## MnCs₂S₂ [Ibam, orthorhombic]
r²SCAN + SOC results
magnetocrystalline anisotropy coefficient: 0.0068 MJ/m³
magnetocrystalline anisotropy energy: 0.0068 meV per magnetic atom

## Pt₂IrTi [P4/mmm, tetragonal], 193Ir nuclear gamma resonance (NGR) spectrum
DFT (r2SCAN) results
quadrupole splitting (QS) at the Ir site: -0.92 mm/s
EFG tensor eigenvalue V_zz for Ir: -5.99 ×10²¹ V/m²
η_Q(Ir): 0.00

## Sr2MgIr [R3m]
r²SCAN+rVV10 results
absolute value of the nuclear quadrupole coupling constant of iridium: 130 MHz
highest pure quadrupole resonance frequency of iridium: 65.2 MHz

## B1 BaO, native barium interstitial
r²SCAN with HSE06 band edges results
remark: further charges may be stable
(+2/+1) thermodynamic transition level above the valence band edge: 3.32 eV
(+2/+1) thermodynamic transition level below the conduction band edge: 0.01 eV